Computed values

When NaMnSe2 in Pm is calculated with r2SCAN+rVV10, the D_calc is 4.00 g cm⁻³, the energy relative to competing phases is 190 meV atom⁻¹ and the energy of cohesion is 3.32 eV atom⁻¹.
We ran r2SCAN+rVV10 on tetragonal LaBi2O4I in P4mm, no. 99 and found that its D_calc is 7.88 g cm⁻³, its energy relative to competing phases is 134 meV atom⁻¹ and its energy of cohesion is 4.75 eV atom⁻¹.